DFT results

## H-terminated Si(100)-(2×1) (one H per dimer atom), band of the C-H stretch of CH bonded to two C (4 modes per cell) at the reacting site after the step Si-H* + CoCp2 → Si-C5H5* + CoH(C5H5), 1.2 nm² surface cell
r²SCAN+rVV10 results
remark: the product may have lower forms
mean length of the stretching bonds: 1.083 Å
Cartesian force constant between the bond's two atoms (along the bond): 33.1 eV/Å²

## hydroxylated α-cristobalite SiO$_2$(101) (single silanols, 4.9 OH/nm²), band of the Si-O stretch of OH bonded to Si (mixed with the bend of OH bonded to Si; motion of the slab's own bonds; the lower in wavenumber of 2 such; 2 modes per cell) at the reacting site before the step O-H* + Ir(MeCp)(chd) → O-Ir(chd)* + MeCpH (chd = 1,3-cyclohexadiene), 1.6 nm² surface cell
rev-vdW-DF2 results
mean length of the stretching bonds: 1.645 Å

## pristine (0001) face of beta-Si$_3$N$_4$, band of the antisymmetric C-H stretch of CH3 bonded to Si (the higher in wavenumber of 2 such; 2 modes per cell) at the reacting site after the step SiMe3(NMe2) → SiMe3* + NMe2*, 1.5 nm² surface cell
rev-vdW-DF2 results
remark: the product may have lower forms
mean length of the stretching bonds: 1.093 Å